Simulation summary

monoclinic zirconium dioxide (space group P21/c, #14), oxygen-site chlorine adjacent to zirconium-site silicon (ClO–SiZr) / HSE06 / pair binding energy (positive = bound) for E_F = E_v + E_g/2: 1.51 eV / pair binding energy (positive = bound) for neutral pair from neutral constituents: 1.38 eV